Computed values

When the Al_Zr–Ge_Zr complex in monoclinic ZrO2 (charge 0, spin 1/2, about C1 symmetry, nucleus: Zr with 7 O at 2.03 to 2.29 Å, 2.21 Å from the atom with the most spin) is calculated with PBEsol on HSE06 geometries (remark: a lower, rearranged state exists; the isotropic part is numerically unsure by about 3 MHz; the isotropic part lacks core polarization), the ⁹¹Zr isotropic hyperfine coupling constant is 3.08 MHz.